Computed values

AlN, substitutional selenium impurity at the nitrogen site (Se_N), charge 0, spin 1/2, about Cs symmetry, nucleus: Al with 4 N at 1.88 to 1.92 Å, 3.27 Å from the atom with the most spin by PBEsol on HSE06 geometries → ²⁷Al CQ -2.24 MHz, N↑ − N↓ in the atom's Voronoi cell 0.013 electrons
alpha-Al2O3, complex formed by a substitutional carbon impurity at the oxygen site and a substitutional zirconium impurity at the aluminum site (C_O–Zr_Al), charge 0, spin 1/2, about C1 symmetry, nucleus: Al with 5 O at 1.83 to 2.07 Å and 1 C at 1.94 Å, 1.94 Å from the atom with the most spin by DD-PBE0 on HSE06 geometries → ²⁷Al CQ -12.0 MHz, N↑ − N↓ in the atom's Voronoi cell 0.008 electrons